HISS gives interstitial Ga atom in the vicinity of the a-Al₂O₃/a-InGa₃Zn₂O₈ interface (1.3 Å into the amorphous InGa3Zn2O8 from interface 1, bonded to 4 O at charge +3, bonded to 1 Ga + 3 O at charge +1) (remark: one site in one model; shallow levels aren't counted; includes a wider rearrangement of the stack; the defect moves or rebonds away from this site) a stable charge across the gap of amorphous InGa3Zn2O8 of 3 e. HSE06 hybrid DFT predicts that tin on the gallium site with added hydrogen near the interface of a-HfO₂ on a-InGa₃Zn₂O₈ (1.2 Å into the amorphous InGa3Zn2O8 from interface 1) (remark: one site in one model; shallow levels aren't counted; includes a wider rearrangement of the stack) has a stable charge across the gap of amorphous InGa3Zn2O8 of 2 e.